{"formula": "CoMn2O6Ta", "sg": "P1, no. 1", "xc": "r2SCAN", "magnetic moment [μB/atom]": 0.20}
{"formula": "CuScSi", "sg": "Pnma, no. 62", "xc": "PBE", "enthalpy of formation [eV per atom]": -0.67}